GGA-PBEsol run on GaBP2 (P3m1) finished: energy of formation = -0.15 eV per atom